Calculated properties

formula & space group & system & functional & remark & result \\
\hline
reaction 1/2 [Cu(Me-amd)]2(g) + 3 Al(CH3)3(g) → CuAl2(s) + Al(Me-amd)(CH3)2(g) + 7 CH3(g) & - & Me-amd: N,N'-dimethylacetamidinate & CCSD(T) with measured sublimation enthalpies and rev-vdW-DF2's formation energy of the solid & - & ΔH_rxn(298 K) 9.71 eV \\
octafluorocyclobutane adsorbed on bare Al(111) & - & coverage 0.91 per nm², intact & rev-vdW-DF2 & the same calculation in r2SCAN+rVV10 missed its lab check & adsorption energy (negative if bound) -0.26 eV \\
hydroxylated α-Al2O3(0001), with 15.3 bridging OH per nm² & - & band of the rock of CH3 bonded to Si (mixed with the bend of OH bonded to two Al; the highest in wavenumber of 3 such; 2 modes per cell) at the reacting site before the step O-SiMe3* + Al2Me6 → O-Al2Me5* + SiMe4 (earlier: SiMe3(NMe2) binds at O-H and loses NMe2 as HNMe2), 1.4 nm² cell & GGA-PBEsol & not checked against measurements; rough, from few k-points & IR intensity per cell summed over both in-plane directions 210 km/mol \\
Bi3SbTe6 & R-3m & interstitial Cu, an ordered alloy & r²SCAN+rVV10 with HSE06 band edges & a lower state may be missing; this method missed its lab check & highest stable charge state 1 e; lowest stable charge state 0.00 e \\
a regular Si-O bond near the interface of HfO2 on Si(001) & - & 0.1 Å into the Si from interface 2, the lower (001) face of Si against HfO2, total charge 0, reaction: Si-O + H2 → Si-H + H-O & HSE06 hybrid DFT & one path at one site in one model; not checked against measurements & activation barrier in the forward direction 2.34 eV \\
gaseous TeH(NEt2) & - & name: (diethylamido)hydridotellurium & ωB97M-V//ωB97X-D3(BJ) & the ion is at best metastable & positive-ion energy change on relaxing from the neutral's geometry -0.94 eV \\
gas-phase ligand exchange Al(CH3CH(CH3)O)(CH3)2 + SiCl(CH3)3 → Al(CH3CH(CH3)O)(CH3)Cl + Si(CH3)4 & - & - & ωB97X-D3(BJ) & - & entropy of reaction at 298 K and 1 bar -36.4 J/(mol K); ΔZPVE from reactants to products 4.2 kJ/mol \\
amorphous oxide with a metal composition of In:Ga:Zn = 1:1:4 & - & O atom (neighbours Zn at 1.88 Å (which has 3 O), Zn at 1.99 Å (4 O), In at 2.22 Å (5 O), In at 2.39 Å (6 O); 2.98 Å from the defect) at an O vacancy (charge +2; the missing O was bonded to 1 Ga and 2 Zn; nearest metals Zn at 2.1 Å, Zn at 2.3 Å, Ga at 2.9 Å, Zn at 3.1 Å and Zn at 3.2 Å) & LAK ΔSCF on r²SCAN geometries & not checked against measurements; a learned potential made the glass; without the cell's charged background, about 0.2 eV higher per unit of positive charge & XPS chemical shift ΔEb of the O 1s level relative to its mean in the defect-free film 0.27 eV \\